Simulation summary

[PBEsol on r2SCAN+rVV10 geometries] unsupported 3-cation-layer HfO2 (111) slab cleaved from the monoclinic P21/c phase, with 4 H2O taken up on each face per 49 Å² cell (remark: not checked against measurements; sensitive to the arrangement of H): vacuum-level difference ΔE_vac between the two sides (absolute value) = 0.00 eV
[r2SCAN+rVV10] a free-standing (001) film of 6 cation layers cut from tetragonal (P42/nmc) ZrO2, indexed on a 3.6 × 3.6 × 5.2 Å cell, with 1 × (O replaced by NH) on each face per 26 Å² cell (remark: not checked against measurements; sensitive to the arrangement of H): vacuum-level difference ΔE_vac between the two sides (absolute value) = 0.00 eV, IE shift vs. bare film (from bulk Ev, avg. of both faces) = -0.99 eV
[PBEsol on r2SCAN+rVV10 geometries] a free-standing (001) film of 6 cation layers cut from monoclinic (P21/c) Hf0.5Zr0.5O2, Hf and Zr in alternate planes, with 1 H2O taken up on each face per 27 Å² cell (remark: not checked against measurements; sensitive to the arrangement of H): vacuum-level difference ΔE_vac between the two sides (absolute value) = 0.09 eV